First-principles data

compound; symmetry; case; experiment; theory; remark; result
zinc blende CdTe; -; (110) face, t_film = 13.6 Å; -; PET-OMat-S (machine-learned potential); -; surface energy 0.19 J/m2
Sn3Si5; R3m, no. 160; neutral Si vacancy (site 2 of 5), supercell of 32 atoms; -; DFT-PBE; -; density of states within about 0.4 eV of the Fermi level 0.149 states/eV per atom
FeSi-type CoSi; -; neutral B interstitial, Si-rich limit, 32-atom supercell; -; r2SCAN+rVV10; -; formation energy 3.38 eV
HfTiGeSi3; C2; -; -; MACE-MPA-0 (machine-learned potential); -; bulk modulus 149 GPa
AlGaSb2; R3m, no. 160; (11-20) face, t_film = 4.4 Å; -; PBE+D3(BJ); -; ionization energy 4.97 eV
ZrN; P6_3/mmc, no. 194; (10-10) face, t_film = 8.2 Å; ZrN (Fm-3m): work function 3.9 eV; WC; -; work function 2.63 eV
WMoGeSi3; Amm2; (010) surface, 6.8 Å film; -; DFT-PBEsol; -; "mean distance to the nearest neighbour 2.542 Å; distance between the film's outermost nuclei 4.986 Å; shortest distance between two atoms 2.474 Å"
AlLiS2; P3m1, no. 156; (11-20) face, t_film = 11.3 Å; -; HSE03; -; computed band gap 3.20 eV
Na4GeO3; Cc, no. 9; -; -; DFT-PBE; doubtful: it includes the strain energy of another functional's geometry; formation energy -1.42 eV/atom
GaLiAu; F-43m, no. 216; -; -; DFT-r2SCAN; -; "density of states within about 0.2 eV of the Fermi level 0.416 states/eV per atom; mean Fermi velocity 9.046 10⁵ m/s"
CoNiSi4; R-3m; Mn substituting for Co, 1 in 4; -; DFT-PBE; -; density of states within about 0.4 eV of the Fermi level 0.295 states/eV per atom
Ge7Si; R3m, no. 160; -; -; optB86b-vdW; -; computed gap between filled and empty levels 0.175 eV
Al2GaIn2As5; R3m, no. 160; (11-20) face, t_film = 8.3 Å; -; AM05; -; electron affinity 3.83 eV
BiSbTe3; P21/m; sheet, 1 layer; -; HSE06@PBE; -; computed band gap 1.27 eV
ZrHfN2Cl2; -; neutral N vacancy (next to 3 Hf and 1 Zr) in a sheet, supercell of 24 atoms; -; DFT-PBEsol; doubtful; "net spin moment of the cell 0.086 μB; largest spin moment on one atom 0.008 μB"
B2AsN; Cm, no. 8; -; -; DFT-PBEsol; -; "mean electronic relative permittivity 8.451; long-wavelength refractive index (mean over directions) 2.907"